Calculated properties

compound  space group  case  theory  remark  result
B₂Ba₂MgS₆  C2/m, monoclinic  (100) slab, d_slab = 9.9 Å  HISS+SOC  -  electron affinity 2.0 eV
AlOZr₆  R3̄, rhombohedral  (112̄0) slab, d_slab = 8.4 Å  hybrid DFT (HSE06)  doubtful: it includes the strain energy of another functional's geometry  surface energy 2.1 J/m2
AuCu₂Sn₄  R3̄m, rhombohedral  -  PET-OMat-S (machine-learned potential)  -  lowest optical phonon at the zone centre (negative if imaginary) 45.02 cm⁻¹
SbSc₄Te₃  I4/mmm, tetragonal  (100) slab, d_slab = 8.7 Å  HISS  doubtful: it includes the strain energy of another functional's geometry  surface energy 0.4 J/m2
vanadium monosulfide  P6̄m2, hexagonal  -  PBEsol+DMFT  -  largest lasting moment of a d shell in the paramagnet 0.308 μB; largest instantaneous moment of a d shell 1.902 μB
Ni₂P₂Yb  I4/mmm, tetragonal  (100) slab, d_slab = 9.6 Å  DFT (PBEsol)  -  computed band gap 0.0 eV
A15 IrNb₃  -  platinum atom occupying an iridium lattice site, on 1 of 8 sublattice sites  DFT (PBEsol)  -  density of states within about 0.4 eV of the Fermi level 0.793 states/eV per atom
AgAl₆  I4/mmm, tetragonal  neutral aluminum vacancy (site 3 of 3), cell size N_atoms = 35  HSEsol  -  density of states within about 0.4 eV of the Fermi level 0.293 states/eV per atom
AuCa₂Pd  Fm3̄m, cubic  (110) slab, d_slab = 5.0 Å  DFT (PBEsol)  -  work function 2.6 eV
AlCu₂Hf  P6₃/mmc, hexagonal  (101̄0) slab, d_slab = 7.2 Å  DFT (PBEsol)  -  work function 4.1 eV
MgS₄Zn₃  I4̄2m, tetragonal  gold atom occupying a magnesium lattice site, on 1 of 4 sublattice sites  mBJ  -  largest spin moment on one atom 0.289 μB
RbNaCuP  P21/m  -  DFT (PBEsol)  -  mean electron mass 0.25 m_e
magnesium orthosilicate  Cmc2₁, orthorhombic  cobalt atom occupying a magnesium lattice site (4-fold site), on 1 of 12 sublattice sites  DFT (PBEsol)  -  net spin moment of the cell 3 μB; largest spin moment on one atom 2.491 μB
AlIn₂NP₂  Imm2, orthorhombic  (010) slab, d_slab = 9.8 Å  mTASK  -  computed band gap 1.1 eV
AgPdSi₂Sr  I4̄m2, tetragonal  -  PET-OMat-S (machine-learned potential)  -  bulk modulus 83 GPa
B20 AlPd  -  iron atom occupying an aluminum lattice site, on 1 of 16 sublattice sites  hybrid DFT (HSE06)  -  density of states within about 0.4 eV of the Fermi level 0.236 states/eV per atom; spin polarisation near the Fermi level 8.30 %; net spin moment of the cell 4.117 μB; largest spin moment on one atom 3.743 μB
CaP₂Zr  R3m, rhombohedral  (112̄0) slab, d_slab = 5.7 Å  r2SCAN+SOC  -  electron affinity 3.8 eV
CuMgP₂Y  P3m1, trigonal  (112̄0) slab, d_slab = 8.0 Å  DFT (PBEsol)  -  surface energy 1.1 J/m2
MgTiTa2O8  C2  neutral Ta vacancy (6-fold site), 24-atom cell  DFT (r2SCAN)  -  computed widest gap near the Fermi level 2.372 eV; computed gap between filled and empty levels 0.022 eV
Hf₄PdSbTi₂  Pm, monoclinic  -  WC  -  computed band gap 0.0 eV
Ge₇S₂Se₄Te  R3m, rhombohedral  antimony atom occupying a tellurium lattice site, on 1 of 4 sublattice sites  MACE-MPA-0 (machine-learned potential)  -  substitution energy 0.7 eV
orthorhombic BaCu₂S₂  -  neutral sulfur vacancy (site 2 of 2), 40 atoms per supercell, pure elements as reference  PET-OMAD-S (machine-learned potential)  -  defect formation energy 3.4 eV
SrRhZnIn  R3m  -  DFT (r2SCAN)  -  volume 24 Å³/atom
Cd₅Se₃Te₂  Imm2, orthorhombic  -  DFT (PBEsol)  -  volume 30 Å³/atom